Simulation summary

At the an optimally tuned hybrid with spin-orbit coupling level, RuPS [P21/c] shows a computed energy gap of 1.66 eV.
At the r2SCAN+U level, NaFe4Nb3O12 [#1] shows a D_calc of 4.67 g/cm^3.